Computed values

| Crystal | Space group | System | Method | Remark | Result |
|---|---|---|---|---|---|
| hexagonal Al3Y | P63/mmc | Al-rich by 0.2 at.% | PBEsol + transition-state theory with r2SCAN vibrations | the same calculation in r2SCAN missed its lab check on diffusion in compounds; a lower path may exist | Arrhenius activation energy at 300 °C of the net-transport (not tracer) diffusivity of Y (in the basal plane) 3.63 eV; log10 of the net-transport (not tracer) diffusivity of Y in cm²/s at 100 °C (in the basal plane) -51.4; log10 of the net-transport (not tracer) diffusivity of Y in cm²/s at 300 °C (in the basal plane) -34.3; log10 of the net-transport (not tracer) diffusivity of Y in cm²/s at 400 °C (in the basal plane) -29.5 |
| orthorhombic yttrium monosilicide (YSi) | Cmcm | Y-rich by 0.2 at.% | PBEsol + transition-state theory with r2SCAN vibrations | the same calculation in r2SCAN missed its lab check on diffusion in compounds; a lower path may exist | Arrhenius activation energy at 300 °C of the net-transport (not tracer) diffusivity of Y (along b) 4.19 eV; log10 of the net-transport (not tracer) diffusivity of Y in cm²/s at 100 °C (along b) -58.2; log10 of the net-transport (not tracer) diffusivity of Y in cm²/s at 300 °C (along b) -38.5; log10 of the net-transport (not tracer) diffusivity of Y in cm²/s at 400 °C (along b) -33.0 |